Simulation summary

Task: estimate the r2SCAN ΔSCF on r2SCAN+rVV10 geometries result for a Cl atom (bonded to Si of the surface) of reacted SiCl4 (split into Cl3Si (on O) and Cl (on Si)) on amorphous SiO2 with 4.1 Si-CH3 per nm² (coverage 0.69 per nm²) (remark: not checked against measurements; one small patch, and a learned potential made the glass; other products may be lower).
Answer: ΔE_B(Cl 2p3/2) relative to Si-bonded Cl in SiCl4 gas -1.51 eV, initial-state contribution to the chlorine 2p3/2 chemical shift from chlorine bonded to silicon in SiCl4 vapour -0.92 eV and final-state relaxation contribution to the Cl 2p3/2 chemical shift from chlorine bonded to silicon in the free SiCl4 molecule -0.59 eV